TeAsI (space group P63mc) by HSE06+D3 -> lowest optical phonon at the zone centre (negative if imaginary) 16.81 cm⁻¹
monoclinic Al₄O₄I₃Br (space group Cm, No. 8), lattice parameters set to Sc₄O₄I₃Br values by rVV10 -> lowest optical phonon at the zone centre (negative if imaginary) -190.5 cm⁻¹
ScGaO3 (space group Pcca) by DFT-PBEsol -> lowest optical phonon at the zone centre (negative if imaginary) 85.21 cm⁻¹, mean electronic relative permittivity 4.426, long-wavelength refractive index (mean over directions) 2.104
cubic intermetallic PdAl₂ (space group Fm3̄m, No. 225), (001)-plane biaxial strain: +3.6% by DFT (LDA) -> lowest optical phonon at the zone centre (negative if imaginary) 226.5 cm⁻¹
Nb6IrSn (space group Pm-3) by DFT-HSE06 -> lowest optical phonon at the zone centre (negative if imaginary) 112.3 cm⁻¹
tetragonal intermetallic Mg₅Y₃ (space group I4/mmm, No. 139) by DFT-PBEsol -> lowest optical phonon at the zone centre (negative if imaginary) 96.19 cm⁻¹, resistivity from phonons at 300 K (in the basal plane) 55.79 μΩ cm, resistivity from phonons at 300 K (along c) 43.08 μΩ cm, electron-phonon coupling constant λ 0.326, electrons' mean free path at 300 K 4.450 nm
orthorhombic Al₂Ga₃AsSb₄ (space group Imm2, No. 44) by DFT-r2SCAN -> lowest optical phonon at the zone centre (negative if imaginary) 48.86 cm⁻¹
monoclinic sodium lanthanum rubidium telluride NaLa₂RbTe₄ (space group P2/m, No. 10) by DFT-r2SCAN -> lowest optical phonon at the zone centre (negative if imaginary) 42.91 cm⁻¹
orthorhombic Zn₂CdS₂Se (space group C222, No. 21), (001)-plane biaxial strain: +1.5% by DFT-PBEsol -> lowest optical phonon at the zone centre (negative if imaginary) 31.46 cm⁻¹
HfCoGe2Si2 (space group R3m) by DFT-PBEsol -> lowest optical phonon at the zone centre (negative if imaginary) 111.3 cm⁻¹, resistivity from phonons at 300 K (in the basal plane) 22.95 μΩ cm, resistivity from phonons at 300 K (along c) 15.51 μΩ cm, electron-phonon coupling constant λ 0.279, electrons' mean free path at 300 K 9.980 nm
tetragonal intermetallic MgZr₃ (space group I4/mmm, No. 139), (001)-plane biaxial strain: -0.75% by EAM (force field) -> lowest optical phonon at the zone centre (negative if imaginary) 131.1 cm⁻¹
tetragonal cesium magnesium lead selenide Cs₂MgPbSe₄ (space group I4̄2m, No. 121) by DFT-PBEsol -> lowest optical phonon at the zone centre (negative if imaginary) 47.36 cm⁻¹